Calculated properties

crystal; symmetry; case; functional; remark; result
H₂* → 2H* step on Ru(0001) precovered with N,N'-dimethylacetamidinate (Me-amd) at 3.1 per nm²; -; 1.59 nm² cell, Me-amd: N,N'-dimethylacetamidinate; harmonic transition-state theory on optB88-vdW//rev-vdW-DF2; "the same calculation in rev-vdW-DF2 missed its lab check on clean surfaces' barriers; an adsorbed state may be short-lived; no saddle was found on the path"; "log10(kf/s⁻¹) at 200 °C 13.0; log10(kf/s⁻¹) at 300 °C 13.1; log10(kf/s⁻¹) at 400 °C 13.1"
α-cristobalite SiO2(101) with 4.9 single silanols per nm²; -; "band of the rock of CH3 bonded to C (the higher in wavenumber of 2 such; 2 modes per cell) at the reacting site after the step O-H* + Hf(MeCp)2Me(OMe) → O-Hf(MeCp)2Me* + MeOH, 1.6 nm² cell"; r²SCAN+rVV10; the product may have lower forms; band composition (share of the assigned motion) 72 %
gaseous S(OiPr)2; -; name: diisopropoxosulfur; binary-encounter-Bethe (BEB) theory on Hartree-Fock orbitals with an ωB97M-V threshold; not checked against measurements; "total electron-impact ionization cross section at 10 eV 0.345 Å²; total electron-impact ionization cross section at 12 eV 0.750 Å²; total electron-impact ionization cross section at 15 eV 2.10 Å²; total electron-impact ionization cross section at 20 eV 6.45 Å²; total electron-impact ionization cross section at 30 eV 13.5 Å²; total electron-impact ionization cross section at 50 eV 19.8 Å²"
diffusion of Re along the fcc Ir Σ5 (310)[001] symmetric tilt GB; -; -; RPBE; "the same calculation in r2SCAN missed its lab check; not relaxed in its magnetic state"; segregation energy, E_seg, with respect to the most stable bulk site in Ir (negative for attraction) -0.24 eV
wurtzite cadmium(II) selenide; #186; substitutional Pd impurity at the Cd site (PdCd), chemical potentials referenced to the elemental phases; r²SCAN+rVV10 with HSE06 band edges; not checked against measurements; "energy of defect formation with the Fermi level at the gap centre 2.43 eV; favored charge state for the Fermi level at the gap center 0.00 e"
IrSi; Pnma; interstitial Cr; r2SCAN; -; "partial charge on chromium from Bader analysis 0.73 e; local magnetic moment on Cr 1.83 μ_B; defect relaxation volume 15.8 Å3; minimum Cr-Si distance 2.28 Å; minimum Cr-Ir distance 2.50 Å"
cubic yttrium(III) oxide; -; substitutional N impurity at the O site (NO), spin-polarized, total moment 2 μB at charge state +3 and 1 μB at charge state +2; HSE06; "it has rearranged away from the named sites; one charge is never the lowest (negative U); such barriers missed their lab check, and real ones can be far lower"; "classical thermal barrier for electron capture from the 1D configuration-coordinate model, starting charge state +3 2.34 eV; Marcus barrier for electron capture in charge state +3 1.90 eV"
bare TiC(100); -; ordered monolayer of the carboxylic acid C9H18O2 (R-COOH → RCOO* + ½ H2, R = octyl), 5.36 molecules per nm², 1 per cell; BEEF-vdW on rev-vdW-DF2 geometries; "this kind of calculation missed its lab check; such changes were mostly too negative"; overlayer-induced change in work function ΔW -0.20 eV